W3MoTe8 [P-6m2, No. 187], (0001)-plane biaxial strain: +1.5% by DFT (LDA) → harmonic mean of the directional hole effective masses 1.129 m0
B6N5As [R32, No. 155] by optB86b-vdW → harmonic mean of the directional hole effective masses 0.442 m0
γ-Li3PO4 by DFT (PBEsol) (remark: doubtful) → harmonic mean of the directional hole effective masses 3.995 m0
MgZnO2 [P3m1, No. 156], (10-10) biaxial strain, ε∥ = -3%, ε⊥ = 0 by DFT (PBEsol) → harmonic mean of the directional hole effective masses 1.201 m0, E_strained − E_unstrained 23.87 meV atom⁻¹, mean biaxial stress (tension positive) -14.36 GPa
CuSbPCl [P3m1, No. 156] by DFT (LDA) → harmonic mean of the directional hole effective masses 0.609 m0
KAlGeO4 [P31c, No. 159], cell parameters taken from KAlSiO4 by DFT (r2SCAN) (remark: doubtful) → harmonic mean of the directional hole effective masses 2.215 m0
GeSi5N8 [I-4, No. 82], (100)-plane biaxial strain: +4.5% by r2SCAN+D3(BJ)-ATM (remark: doubtful) → harmonic mean of the directional hole effective masses 1.395 m0
Zn2TiSnO6 [R3], on the lattice of Cd2TiSnO6 by DFT (PBEsol) (remark: doubtful) → harmonic mean of the directional hole effective masses 1.269 m0
In2Ga3P4As [Imm2, No. 44], (010)-plane biaxial strain: +1.6% by DFT (r2SCAN) → harmonic mean of the directional hole effective masses 0.157 m0
Ga8PAs6Sb [Pmm2, No. 25], (001)-plane biaxial strain: +1% by PBEsol+D3(BJ) (remark: doubtful: the gap is so narrow that the bands may be inverted) → harmonic mean of the directional hole effective masses 0.056 m0
SrSnSe2 [Imma, No. 74] by DFT (PBE) → harmonic mean of the directional hole effective masses 0.061 m0, energy per atom referenced to the R-3m atomic arrangement -18.61 meV atom⁻¹
WMoS4 [Pmma] by r2SCAN+rVV10 → harmonic mean of the directional hole effective masses 0.716 m0
Li2CdGeO4 [C2/m, No. 12] by DFT (PBEsol) → harmonic mean of the directional hole effective masses 1.490 m0
Zn2SSe [R3m, No. 160] by optB86b-vdW+U → harmonic mean of the directional hole effective masses 0.336 m0
AlB3As4 [P-43m, No. 215] by GFN1-xTB (tight binding) (remark: doubtful: the gap is so narrow that the bands may be inverted) → harmonic mean of the directional hole effective masses 0.155 m0
I-AuBr, +1.2% shear deformation between [001] and [100] by PBE+D3(BJ) → harmonic mean of the directional hole effective masses 0.417 m0, E_strained − E_unstrained 0.004 meV atom⁻¹, shear stress τ 0.004 GPa